RbZn4P3 (rubidium zinc phosphide) [P4/mmm], gap: HSE06, wavelength: 589, thickness: 500 | r²SCAN with independent particles and HSE06's gap, at long wavelengths | long-wavelength refractive index (IPA) 2.97 | Δn(ω→0) in the IPA 0.131
monoclinic strontium zinc tungstate, gap: HSE06, wavelength: 589, thickness: 500 | r²SCAN with independent particles and HSE06's gap, at long wavelengths | long-wavelength refractive index (IPA) 2.08 | Δn(ω→0) in the IPA 0.008
platinum tetrabromide [I41/a], gap: HSE06, wavelength: 589, thickness: 500 | r²SCAN+rVV10 with independent particles and HSE06's gap, at long wavelengths | long-wavelength refractive index (IPA) 2.71 | Δn(ω→0) in the IPA 0.127
Ag3Au3Sb2S6 [P1], gap: HSE06, wavelength: 589, thickness: 500 | r²SCAN+rVV10 with independent particles and HSE06's gap, at long wavelengths | long-wavelength refractive index (IPA) 3.04 | Δn(ω→0) in the IPA 0.122
Rb2PdS6 [P42/m], gap: HSE06, wavelength: 589, thickness: 500 | r²SCAN+rVV10 with independent particles and HSE06's gap, at long wavelengths | long-wavelength refractive index (IPA) 2.34 | Δn(ω→0) in the IPA 0.096
NaAs2F7 [Imm2], gap: HSE06, wavelength: 589, thickness: 500 | r²SCAN+rVV10 with independent particles and HSE06's gap, at long wavelengths | long-wavelength refractive index (IPA) 1.59 | Δn(ω→0) in the IPA 0.139
KNbSe2 (potassium niobium selenide) [P63/mmc], gap: HSE06, wavelength: 589, thickness: 500 | r²SCAN+rVV10 with independent particles and HSE06's gap, at long wavelengths | long-wavelength refractive index (IPA) 3.30 | Δn(ω→0) in the IPA 0.808
PbSe [Cmcm], gap: HSE06, wavelength: 589, thickness: 500 | r²SCAN+rVV10 with independent particles and HSE06's gap, at long wavelengths | long-wavelength refractive index (IPA) 3.85 | Δn(ω→0) in the IPA 0.654; vs observed: PbSe (Fm-3m): refractive index 4.59 (at 3000 nm, average of several specimens, reflection)
diarsenic trioxide [Fdd2], gap: HSE06, wavelength: 589, thickness: 500 | r²SCAN+rVV10 with independent particles and HSE06's gap, at long wavelengths | long-wavelength refractive index (IPA) 1.89 | Δn(ω→0) in the IPA 0.124; vs observed: As2O3 (claudetite, P21/c): size of the birefringence 0.14 (greatest minus least index); As2O3 (phase not stated): refractive index 1.755 (at 589 nm, cation coordination 3, mean if anisotropic)
TmAgTe2 (thulium silver telluride) [P3m1], gap: HSE06, wavelength: 589, thickness: 500 | PBE with independent particles and HSE06's gap, at long wavelengths | long-wavelength refractive index (IPA) 2.97 | Δn(ω→0) in the IPA 0.052
Cs2PtP2 (cesium platinum phosphide) [Cmcm], gap: HSE06, wavelength: 589, thickness: 500 | r²SCAN+rVV10 with independent particles and HSE06's gap, at long wavelengths | long-wavelength refractive index (IPA) 2.68 | Δn(ω→0) in the IPA 0.481
BaAl2Se4 [I422], gap: HSE06, wavelength: 589, thickness: 500 | r²SCAN+rVV10 with independent particles and HSE06's gap, at long wavelengths | long-wavelength refractive index (IPA) 2.22 | Δn(ω→0) in the IPA 0.071
NaScP2Se6 [P-31c], gap: G0W0, wavelength: 365, thickness: 500 | r²SCAN with independent particles and G0W0's gap, at long wavelengths | long-wavelength refractive index (IPA) 2.39 | Δn(ω→0) in the IPA 0.285
Ba2VSeS4 [P-1], gap: HSE06, wavelength: 589, thickness: 500 | r²SCAN+rVV10 with independent particles and HSE06's gap, at long wavelengths | long-wavelength refractive index (IPA) 2.50 | Δn(ω→0) in the IPA 0.152
BiGaO3 (bismuth gallium oxide) [Cm], gap: HSE06, wavelength: 589, thickness: 500 | r²SCAN+rVV10 with independent particles and HSE06's gap, at long wavelengths | long-wavelength refractive index (IPA) 2.24 | Δn(ω→0) in the IPA 0.133
ErS2 (erbium sulfide) [P21/c], gap: HSE06, wavelength: 589, thickness: 500 | PBE with independent particles and HSE06's gap, at long wavelengths | long-wavelength refractive index (IPA) 3.03 | Δn(ω→0) in the IPA 0.522
Cs2InAsCl6 [Fm-3m], gap: HSE06, wavelength: 589, thickness: 500 | r²SCAN+rVV10 with independent particles and HSE06's gap, at long wavelengths | long-wavelength refractive index (IPA) 2.83 | Δn(ω→0) in the IPA 0.000
Si [P6122], gap: HSE06, wavelength: 589, thickness: 500 | r²SCAN with independent particles and HSE06's gap, at long wavelengths | long-wavelength refractive index (IPA) 3.17 | Δn(ω→0) in the IPA 0.021; vs observed: Si (Fd-3m): refractive index 3.42 (infrared)
Pd3SeS3Cl2 [Cm], gap: HSE06, wavelength: 2000, thickness: 500 | r²SCAN+rVV10 with independent particles and HSE06's gap, at long wavelengths | long-wavelength refractive index (IPA) 3.14 | Δn(ω→0) in the IPA 0.575
TlLu2AsSe2 [P-3m1], gap: HSE06, wavelength: 589, thickness: 500 | r²SCAN with independent particles and HSE06's gap, at long wavelengths | long-wavelength refractive index (IPA) 3.01 | Δn(ω→0) in the IPA 0.037
BaHg(CO3)2 [P21/c], gap: HSE06, wavelength: 589, thickness: 500 | r²SCAN with independent particles and HSE06's gap, at long wavelengths | long-wavelength refractive index (IPA) 1.68 | Δn(ω→0) in the IPA 0.242
LiMnF4 (lithium manganese fluoride) [P21/c], gap: HSE06, wavelength: 589, thickness: 500 | r²SCAN+U with independent particles and HSE06's gap, at long wavelengths | long-wavelength refractive index (IPA) 1.56 | Δn(ω→0) in the IPA 0.070
InSn2I4Cl [Fmm2], gap: HSE06, wavelength: 589, thickness: 500 | r²SCAN+rVV10 with independent particles and HSE06's gap, at long wavelengths | long-wavelength refractive index (IPA) 2.67 | Δn(ω→0) in the IPA 0.155